[GW (G₀W₀@PBE)] SnCoNb half-Heusler, -0.75% biaxial strain parallel to (001): calculated energy band gap = 0.9 eV